Computed values

compound & symmetry & case & theory & remark & result \\
\hline
Mg$_2$Ni$_3$O$_8$ (100) surface & C2/m & Mg termination above 4 O & r2SCAN+U & - & γ$_{surf}$ 0.88 J/m2 \\
cubic O$_3$Sc$_2$ & - & H–vacancy complex (H$_{i}$–V$_{O}$) & r²SCAN & the atom fills the vacancy & metastable E(2+/1+) - E$_{VBM}$ 0.27 eV \\
CaReO$_4$Cl·2H$_2$O (110) surface & Cmcm & O termination above Cl & r²SCAN & - & calculated surface bandgap E$_g$ 3.01 eV \\
tetragonal spinel LiNbO$_4$Zn (001) surface & - & half a plane of Zn termination above O, from the bulk band edges & r²SCAN & - & ionisation energy 7.22 eV \\
PaC2 & I4/mmm & (001) surface, ending in C over Pa & r²SCAN & - & work function Φ 4.38 eV \\
Cu$_3$La$_8$O$_{16}$ (010) surface & P1 & 2 O termination above La and, on the other side, O termination above LaO & r²SCAN & - & mean specific surface energy 0.91 J/m2; half the trace of the mean surface stress tensor (tensile positive) 0.0 N/m \\
AgCuSiTe$_4$Zn & I$\bar{4}$ & substitutional N on the Te site & HSE06 & - & E(0/1-) - E$_{VBM}$ 0.04 eV; E$_{CBM}$ - E(0/1-) 0.94 eV \\
CuSbSr & P6$_3$/mmc & substitutional C on the Sb site, under the most favorable growth conditions for the defect & r2SCAN+rVV10 with HSE06 band edges & - & formation energy ΔE$_f$ with the Fermi level at the center of the bandgap 2.88 eV \\